Computed values

clean Rh(111), surface Rh atom (bonded to 9 Rh, and to 2 Si of the adsorbate; 0.2 Å above the adsorbate-free surface's top heavy atom) beside reacted Si2H6 (split into H2Si2 (on Rh) and 4 × H (on Rh)), surface coverage 1.01 nm⁻²; RPBE ΔSCF on r²SCAN+rVV10 geometries (remark: its lab check passed, but had no case like this; other products may be lower); binding energy of the Rh 3d5/2 photoemission line (zero at the Fermi level, calibrated using one measured line): 307.26 eV; Rh 3d5/2 binding energy shift relative to the substrate peak: 0.04 eV